Computed values

Within DFT-r2SCAN, the (112) surface plane of FePd₃ in I4/mmm, No. 139 (outermost layer FePd₃, subsurface FePd₃) is found to have a work function of 4.84 eV.
Within DFT-HSE06, a tungsten-on-lutetium antisite defect (WLu) in Lu₂WO₆ in P2₁2₁2₁, No. 19 (crystallographic site 4a located at 0.01, 0.1, 0.47) is found to have a transition level above valence band (-2/-3) of 4.51 eV and a transition level below conduction band (-2/-3) of 0.45 eV.
Within r2SCAN+rVV10, the (10-10) surface of Y6GaBi2 in P-62m (ending in Y over Bi) is found to have a work function of 3.30 eV.
Within DFT-r2SCAN, the (001) surface plane of α-SrAl₂O₄ (outermost layer O, subsurface Al, from the bulk band edges) is found to have an electron affinity of 2.85 eV.
Tin replacing indium (SnIn) in ScInTe₃ in Cmc2₁, No. 36 (Δμ at the growth limit of lowest defect ΔH_f) was studied in r2SCAN+rVV10 with HSE06 band edges, where its formation energy with Fermi level in mid gap equals 0.48 eV.
Within r2SCAN with HSE06 band edges, a chromium vacancy defect (VCr) in RbGaCr₂O₈ in C2/m, No. 12 (chemical potentials set by the host's decomposition products) is found to have a formation energy with Fermi level in mid gap of 4.09 eV.
Within DFT-r2SCAN, a random mixed crystal of AlₓMo₁₋ₓN (x = 0.75) in P6₃mc, No. 186 is found to have a mixing energy of 168.0 meV/atom, an interaction parameter of 1.792 eV per shared site, a net spin moment of 0.03 μB/atom, a density of 4.35 g/cm³ and a volume above Vegard's law of 3.1 %.
Within r2SCAN with HSE06 band edges, F on O's site in CaO2 in C2/c is found to have an emission width at 300 K (electron capture at charge 0) of 0.67 eV.
Within r2SCAN+rVV10 with HSE06 band edges, an oxygen self-interstitial (Oᵢ) in α-MoO₃ is found to have a zero phonon line (hole capture at charge 0) of 1.74 eV, a relaxation energy (hole capture at charge 0) of 1.04 eV, an emission peak if radiative (hole capture at charge 0) of 0.70 eV and an emission width at 300 K (hole capture at charge 0) of 0.66 eV.
Within DFT-r2SCAN, a neutral arsenic vacancy defect (VAs) in CuPt-ordered GaAs₀.₅P₀.₅ (As-rich chemical potentials) is found to have a defect formation energy of 3.73 eV.
The (001) surface plane of ordered Mg₀.₂₅Zn₀.₇₅Se in I4̄2m, No. 121 (outermost layer a half layer of Zn, subsurface 2 Se, from the bulk band edges) was studied in DFT-HSE06, where its ionization energy equals 6.19 eV.
Within DFT-r2SCAN, a dilute Ta impurity in ordered TiGe₀.₂₅Si₁.₇₅ in P1̄, No. 2 (remark: it replaces Ti; with a chemical potential of -1.54 eV for the replaced atom) is found to have a heat of solution from its element of -0.80 eV.